Simulation summary

Compound; Case; Method; Remark; Result
otherwise H-covered Si(001)-2×1; reaction SiH2Cl2(g) → SiH2Cl* + Cl* (dissociative adsorption) at the two atoms of one dimer (bare Si and bare Si), 2.36 nm² cell; transition-state theory on HSE06-D3(BJ)//r2SCAN+rVV10; r2SCAN+rVV10 missed its lab check on barriers; "base-10 logarithm of the per-site rate (s⁻¹, per free site) of barrier crossing from the gas at 1 Torr and 400 °C 4.5; base-10 logarithm of the per-site rate (s⁻¹, per free site) of barrier crossing from the gas at 1 Torr and 600 °C 3.8; base-10 logarithm of the per-site rate (s⁻¹, per free site) of barrier crossing from the gas at 1 Torr and 800 °C 3.4; base-10 logarithm of the per-site rate (s⁻¹, per free site) of barrier crossing from the gas at 1 Torr and 1000 °C 3.2"
α-cristobalite SiO2(101) with 4.9 single silanols per nm²; etch step (*O)3Si(CF3) + HF(g) → (*O)3SiF + CHF3(g) (HF replacing CF3), 1.63 nm² cell; transition-state theory on rev-vdW-DF2//r2SCAN+rVV10; r2SCAN+rVV10 missed its lab check on barriers; "log10 reaction rate (s⁻¹ per free site, from gas, 1 Torr, 25 °C) -26.1; log10 reaction rate (s⁻¹ per free site, from gas, 1 Torr, 250 °C) -13.7; log10 reaction rate (s⁻¹ per free site, from gas, 1 Torr, 600 °C) -7.0; base-10 logarithm of the first-order rate constant in s⁻¹ for reaction of the adsorbed reactant at 25 °C -25.2; base-10 logarithm of the first-order rate constant in s⁻¹ for reaction of the adsorbed reactant at 250 °C -8.7; base-10 logarithm of the first-order rate constant in s⁻¹ for reaction of the adsorbed reactant at 600 °C 0.1"
(100)-(2×1) Si0.5Ge0.5 with one H on each dimer atom; "etch step (*Ge)Ge(OH)3 + H2O(g) → *GeH + Ge(OH)4(g) (H2O breaking the last Ge-Ge back bond; once the site has reacted with 2 H2O), 1.22 nm² cell"; transition-state theory on RPBE//r2SCAN+rVV10; "r2SCAN+rVV10 missed its lab check on barriers; one random arrangement of the alloy"; "log10 of the rate per empty site in s⁻¹ for gas-phase reactant at 1 Torr crossing the barrier at 25 °C -22.8; log10 of the rate per empty site in s⁻¹ for gas-phase reactant at 1 Torr crossing the barrier at 250 °C -12.4; log10 of the rate per empty site in s⁻¹ for gas-phase reactant at 1 Torr crossing the barrier at 600 °C -6.7; log10 of the first-order rate constant in s⁻¹ for reaction of the adsorbed reactant at 25 °C -14.6"